DFT results

[RPBE at r2SCAN's lattice] ZB InP, Si–Mg complex (Si_In–Mg_In), charge 0, Cs symmetry, local vibrational mode: the 2nd highest of 12 found about its light atoms (remark: further local modes may be missing): harmonic frequency calculated in the 64-atom host supercell with one k-point = 411 1/cm
[rev-vdW-DF2] α-cristobalite SiO2(101) with 4.9 single silanols per nm², band of the O-H stretch of hydrogen-bonded OH bonded to Si (the higher in wavenumber of 2 such; one mode per cell) at the reacting site after the step O-H* + SiMe3(OMe) → O-SiMe2(OMe)* + CH4, 1.6 nm² cell (remark: such values missed their lab check in r2SCAN+rVV10; the product may have lower forms): harmonic vibrational frequency = 3425 1/cm
[DD-r2SCAN] w-AlN, N self-interstitial (N_i), net spin 1 μB at charge +2 and 2 μB at charge +1 (remark: such barriers missed their lab check, and real ones can be far lower): classical activation energy for hole capture at charge +1, from the CC diagram = 0.02 eV, Marcus-theory energy barrier to hole capture, initial charge +1 = 0.06 eV
[HISS] Mg_Hf defect near the interface between amorphous HfO2 and the amorphous InGaZn4O7 beneath it, 0.7 Å into the amorphous HfO2 from interface 1, at a site bonded to 5 O (remark: one site in one model; a metastable level in HSE06; involves a charge at which the stack's own anions bond to each other; the same calculation in HSE06 missed its lab check): defect level (+1/0) above EV of a-InGaZn4O7 = 1.68 eV, defect level (0/-1) above EV of a-InGaZn4O7 = 2.48 eV